[PBEsol ΔSCF on r2SCAN+rVV10 geometries] (0001) face of ruthenium with 25% of its hcp hollows filled by oxygen in a 2×2 superstructure, surface Ru atom (bonded to 9 Ru, and to Cl of the adsorbate; 1.2 Å below the adsorbate-free surface's top heavy atom; one of 2 alike) beside intact adsorbed HfCl4, coverage 0.99 per nm² (remark: its lab check passed, but had no case like this): BE(Ru 3d5/2) relative to the Fermi edge with single-line experimental calibration = 279.74 eV, Ru 3d5/2 chemical shift referenced to the substrate's own Ru 3d5/2 line = -0.25 eV